With the study of doping limits (r2SCAN+rVV10, against HSE06's band edges), we obtain for Dy6PtCl10 [P-1] a p-type doping limit above the valence-band top of -0.76 eV.
Calculations on TeSe3 [P3_121] with the study of doping limits (r2SCAN+rVV10, against HSE06's band edges) yield a p-type doping limit above the valence-band top of -0.34 eV.
Calculations on Li2MgGeSe4 [I-42m] with the study of doping limits (r2SCAN, against HSE06's band edges) yield a p-type doping limit above the valence-band top of 0.91 eV, a n-type doping limit below the conduction-band bottom of 0.97 eV and a lower doping limit of 0.91 eV.
With the study of doping limits (r2SCAN+rVV10, against HSE06's band edges), we obtain for CaGeSCl [P-3m1] a p-type doping limit above the valence-band top of -0.34 eV and a n-type doping limit below the conduction-band bottom of -0.91 eV.